First-principles data

Ga7AlTe2Se6 in P3m1, at 2 GPa
functional: LDA
calculated energy band gap: 0.60 eV